First-principles data

Calculations on a cluster of 6 Zn atoms on the bare monoclinic HfO2(-111) surface (not reacted with the substrate) with PBEsol (remark: the same calculation in r2SCAN+rVV10 missed its lab check) yield an energy of the heaped or upright form less the flat-lying form of -0.08 eV.